Q: What does harmonic transition-state theory on rev-vdW-DF2 give for Rh–acac bond scission in Rh(acac)(CO)2* yielding Rh(CO)2* + acac* on Rh(211) precovered by 5.6 Al per nm² (1.78 nm² cell, acac: acetylacetonate) (remark: this method missed its lab check on clean surfaces' barriers; the barrier may be too high, as the path starts above the reactants' lowest state; may be too fast, as any rise to the separated fragments isn't counted; further bonds break past the saddle)?
A: The log10 of the fraction of gas-phase collisions with the surface that lead to reaction at 300 °C is 0.0.

Task: estimate the rev-vdW-DF2 result for Ir(acac)2 adsorbed on Ir(100) (acac: acetylacetonate) (remark: this method missed its lab check).
Answer: E_f (vs. Ir(s), CH4(g), H2O(g), H2(g)) 8.27 eV

Q: What does PBEsol ΔSCF on r2SCAN+rVV10 geometries give for an N atom (bonded to O, and to 4 Cu of the surface) of intact adsorbed NO on bare Cu(100) (coverage 0.99 per nm²) (remark: not checked against measurements)?
A: The shift in N 1s core ionisation energy (binding energy plus adsorbate-free surface work function) relative to nitrogen attached to 3 H in NH3 gas is -1.34 eV.

Task: estimate the HSE06 ΔSCF on r2SCAN+rVV10 geometries result for a Ta atom (in C8H24N4Ta; bonded to 4 N, and to O of the surface) of the adsorbed product of the step O-H* + Ta(NMe2)5 → O-Ta(NMe2)4* + HNMe2 on hydroxylated wurtzite ZnO(10-10) slab with surface densities of 3.0 terminal OH, 3.0 bridging OH and 3.0 H2O per nm² (θ = 0.75 nm⁻²) (remark: its lab check passed, but had no case like this; its calibration, in a metal, may not carry over; the product may have lower forms; less sure for a transition metal in a compound).
Answer: Ta 4f7/2 core-level binding energy (CLBE, from the surface's pre-adsorption vacuum level, aligned to one measured peak) 29.04 eV

Q: What does DD-RSH-CAM give for a substitutional Si impurity at the S site in molybdenite (MoS2) in P6_3/mmc, no. 194 (remark: a charge may not be stable)?
A: The lowest charge state that is stable is -2 e.

Q: What does transition-state theory on HSE06-D3(BJ)//r2SCAN+rVV10 give for the reaction Ge-O-H* + ZnEt2 → Ge-O-ZnEt* + C2H6 (next cycle's ligand exchange; following O-H* + GeCl4 → O-GeCl3* + HCl and then O-GeCl3* + H2O → O-GeCl2(OH)* + HCl and then O-GeCl2(OH)* + H2O → O-GeCl(OH)2* + HCl and then O-GeCl(OH)2* + H2O → O-Ge(OH)3* + HCl; the grafted Ge is bonded to one O of the surface) on α-cristobalite SiO2(101) with 4.9 single silanols per nm² (1.63 nm² cell) (remark: r2SCAN+rVV10 missed its lab check on barriers)?
A: The lg(r/s⁻¹) per vacant site for reaction from the gas phase at 100 °C and 1 Torr is -0.5, the lg(r/s⁻¹) per vacant site for reaction from the gas phase at 200 °C and 1 Torr is -0.3, the lg(r/s⁻¹) per vacant site for reaction from the gas phase at 300 °C and 1 Torr is -0.1, the lg(r/s⁻¹) per vacant site for reaction from the gas phase at 400 °C and 1 Torr is 0.0, the log10 of the rate constant (s⁻¹) for reaction from the adsorbed state at 100 °C is 1.8 and the log10 of the rate constant (s⁻¹) for reaction from the adsorbed state at 200 °C is 4.1.

Q: What does r2SCAN meta-GGA give for F diffusion along the coincidence interface of Rh(111) with N-terminated wurtzite AlN(000-1) (periodic interface cell with 4:3 surface cells, 30° between the lattices, AlN strain -0.1% × -0.1%) (remark: this method missed its lab check; an idealized interface)?
A: The activation energy for migration of the F–vacancy pair on Rh sites along [-101] is 1.54 eV and the activation energy for migration of the F–vacancy pair on Rh sites along [1-21] is 1.54 eV.

Task: estimate the rev-vdW-DF2//r2SCAN+rVV10 result for the reaction N-H* + AlH3(NEtMe2) → N-AlH2(NEtMe2)* + H2 (first ligand exchange) on (10-10) face of AlN with all outermost Al singly NH2-terminated and all outermost N singly H-terminated (cell area 0.93 nm²) (remark: r2SCAN+rVV10 missed its lab check on barriers; a higher saddle may lie on the way).
Answer: energy barrier relative to the adsorbed reactants 0.85 eV, ETS relative to the separated reactants -0.05 eV and back-reaction barrier from the surface-bound products 0.90 eV

Q: What does r2SCAN meta-GGA give for an In atom (bonded to 6 O; 3.73 Å from the defect) at an O vacancy holding two H (charge 0; as two H on metals; the missing O was bonded to 3 In; nearest metals In at 1.8 Å, In at 2.3 Å, In at 2.4 Å, In at 3.1 Å and In at 3.3 Å) in amorphous In-Zn oxide (In:Zn = 5:1) (remark: not checked against measurements; a learned potential made the glass; with the core hole its sign may differ)?
A: The In 1s binding energy shift in the initial-state approximation, relative to the In mean in the pristine film is 0.04 eV and the In 1s binding energy shift in the initial-state approximation, relative to the same atom without the defect is 0.30 eV.

Task: estimate the r2SCAN+rVV10 on rescaled rev-vdW-DF2 geometries result for outdiffusion of atomic oxygen at the nickel/silicon-terminated NiSi(010) surface (axes b < a < c, the most weakly bound atom of an adsorbed layer of 10.4 O atoms/nm² (6 per cell), with the others left on the surface, from its most stable site 2.15 to 4.3 Å deep to that up to 2.15 Å deep) (remark: not checked against measurements).
Answer: overall classical barrier height (ZPE excluded) 0.36 eV

Task: estimate the r2SCAN+rVV10//rev-vdW-DF2 result for the reaction TiCpCl3* → TiCpCl2* + Cl* on Si/Ti-terminated Ti5Si3(0001) (remark: the same calculation in rev-vdW-DF2 missed its lab check; run without spin, with rev-vdW-DF2's change with spin added; the program warned about an electronic state; the path may rise further; it probably has a faster way to split; only an estimate, as no saddle converged).
Answer: reaction barrier measured from the adsorbed reactant 0.01 eV and ETS relative to the gas-phase reactant -2.68 eV

Q: What does PBEsol (partly with r2SCAN force constants) + T-matrix give for Ni on Si's site in 4H-SiC in P63mc (4H polytype, hexagonal (h) Si site, charge -1, 3 unpaired electrons) (remark: not checked against measurements; the defect's scattering is probably a little low; a charged defect's resonance can depend on the cell's size; leaves out scattering by the defect's spin or reorientation; from a small supercell, whose images affect the defect strongly)?
A: The lowest resonance frequency in phonon scattering from the phase shifts, including broad resonances is 5.7 THz.

Q: What does B3LYP-D4/C-PCM give for the third saddle point along the neutral hydrolysis path of the Si-Ge bond of SiF3-Ge(GeH3)3 (cluster model for SiGe) in water (3 further explicit waters, in pure water, associative path; at this point: H transfer)?
A: The Si-Ge bond distance (bond to the leaving group) is 4.568 angstrom and the magnitude of the imaginary wavenumber is 820 cm-1.

Task: estimate the DD-PBE0 on HSE06 geometries result for Pd on Zr's site in monoclinic ZrO2 in P21/c (charge +2, spin 1, about C1 symmetry, nucleus: Zr with 7 O at 2.03 to 2.33 Å, 2.33 Å from the atom with the most spin) (remark: not checked against measurements; a lower, rearranged state exists).
Answer: e²qQ/h (⁹¹Zr) -48.2 MHz

Q: What does PBEsol ΔSCF on r2SCAN+rVV10 geometries give for a surface O atom (bonded to 2 Hf, and to Al of the adsorbate; 0.7 Å below the adsorbate-free surface's top heavy atom) beside the adsorbed product of the step O-AlMeCl* + H2O → O-AlCl(OH)* + CH4 (earlier: AlMe2Cl monomer binds at O-H and loses Me as CH4) on hydroxylated m-HfO2(-111) with terminal and bridging OH coverages of 2.3 and 2.3 nm⁻² (θ = 0.76 nm⁻²) (remark: its lab check passed, but had no case like this; the product may have lower forms)?
A: The O 1s core-level binding energy (CLBE, from the surface's pre-adsorption vacuum level, aligned to one measured peak) is 535.42 eV and the O 1s chemical shift referenced to the substrate's own O 1s line is 0.07 eV.

Q: What does r2SCAN on HSE06 geometries give for a substitutional Zn impurity at the Al site next to a substitutional Ga impurity at the Al site in corundum (Al2O3) (charge 0, spin 1/2, about C1 symmetry, nucleus: O with 4 Al at 1.87 to 2.01 Å, 2.52 Å from the atom with the most spin) (remark: HSE06, which gave the structure, may spread the hole too far; in a test radical the isotropic part was over 25% off the all-electron value)?
A: The a_iso(¹⁷O) is -17.4 MHz and the anisotropic part b of the ¹⁷O hyperfine interaction (A∥ = a_iso + 2b) is -18.2 MHz.

Task: estimate the PBE0-D3(BJ) on r2SCAN+rVV10 geometries result for the reaction Si-Si + HBr → Si-Br + H-Si of one molecule with one Si-Si bond in hydrogenated amorphous silicon carbide (SiC:H) with 42% H (modelled as Si40C44H60) (at one 2.31 Å bond picked as typical, with the attacked Si bonded to 1 H, 2 C and 1 Si, and the leaving Si to 2 C and 2 Si at angles of 103°, 113° and 114° to the bond) (remark: the glass is a bond-switching model).
Answer: theoretical Γ-point band gap of the cell before the molecule is introduced 4.35 eV, theoretical zone-centre energy gap of the cell before the neighbouring molecule reacts 4.30 eV and theoretical Γ-point electronic gap of the cell in the reaction's final state 4.35 eV

Task: estimate the HSE06 on r2SCAN geometries result for a Ga atom (bonded to 4 O; 3.92 Å from the defect) at an O vacancy (charge +2; the missing O was bonded to 4 In; nearest metals In at 2.2 Å, In at 2.5 Å, In at 2.6 Å, In at 2.7 Å and In at 3.1 Å) in amorphous multicomponent oxide with In, Ga and Zn cations in a mole ratio of 3:1:1 (remark: such values missed their lab check; a learned potential made the glass).
Answer: NQCC C_Q for Ga-71 -12.7 MHz

Q: What does HSE06 hybrid DFT give for Sn on Ga's site next to a vacancy of N in wurtzite GaN in P63mc (charge +1, spin 1/2, about C1 symmetry, nucleus: N with 3 Ga at 1.95 Å and 1 Sn at 2.10 Å, 5.05 Å from the atom with the most spin)?
A: The smallest-magnitude principal value of the ¹⁴N hyperfine tensor is 21.7 MHz, the intermediate-magnitude principal value of the ¹⁴N hyperfine tensor is 21.9 MHz, the A(¹⁴N) principal value (largest in magnitude) is 28.6 MHz and the core polarisation term of the ¹⁴N isotropic HFCC is -1.84 MHz.

Task: estimate the r2SCAN meta-GGA result for polar orthorhombic ZrO2 (space group 29) with cation-site Ca at 6.25% and compensating O vacancies on 3.12% of the O sublattice ((001) thin film under 0% epitaxial strain, equal biaxial, one Zr30Ca2O62 SQS supercell, single-domain, Cartesian 1 along the longest lattice vector of the polar cell, 3 along +P with fluorite as the zero of polarization) (remark: not checked against measurements; the polar phase is strongly distorted).
Answer: effective piezoelectric coefficient d33,f of a clamped film along the film normal 0.45 pm/V

Task: estimate the r2SCAN meta-GGA result for interstitial H in amorphous In-Sn oxide (In:Sn = 9:1) (153-atom sample no. 6) (remark: a learned potential made the glass; not checked against measurements; the RPA puts such levels lower in energy).
Answer: (+1/-1) transition level below the conduction band minimum (most stable site for each charge state, hydride only for charge -1) -1.69 eV

Task: estimate the r2SCAN+rVV10 with HSE06 band edges result for C in an interstitial position in rock-salt PbSe (remark: a lower state may be missing; a charge may not be stable; a further charge may be stable; this method missed its lab check).
Answer: highest stable charge state 4 e

Q: What does DFT-LDA give for La,F-codoped polar orthorhombic Hf0.5Zr0.5O2 (Pca2₁) with La on 12.5% of cation sites and F on 6.25% of anion sites (unstressed, one Hf14Zr14La4O60F4 special quasi-random structure, single-domain, long axis labelled 1, positive 3 along the polarization relative to the fluorite parent phase) (remark: not checked against measurements)?
A: The piezoelectric tensor component e33 is -1.39 C m⁻², the piezoelectric tensor component e31 is -1.07 C m⁻², the piezoelectric tensor component e32 is -1.04 C m⁻², the piezoelectric tensor component e15 is -0.07 C m⁻² and the piezoelectric tensor component e24 is 0.69 C m⁻².

Task: estimate the LC-ωPBE-D3(BJ)/SMD//B3LYP-D4 result for aqueous acid attack by H3O⁺ on cluster-modeled SiO2 (Si(OSiH3)F2-OSiH3) with hydrolytic Si-O bond rupture (no further explicit waters, etchant at 1 mol/L, associative path) (remark: this method missed its lab check; with so few waters the separated reactants lie too high, so the etchant seems too reactive).
Answer: G_rel of the Si–O bond-forming, H-transfer transition state TS1 (25 °C, zero at separated reactants) 105.5 kJ/mol, free energy of the adduct intermediate relative to the isolated reactants at 25 °C 68.5 kJ/mol, G(TS2) − G(separated reactants) for Si–O bond breaking with H transfer at 25 °C 100.1 kJ/mol and product-complex free energy at 25 °C, referenced to the free reactants 47.9 kJ/mol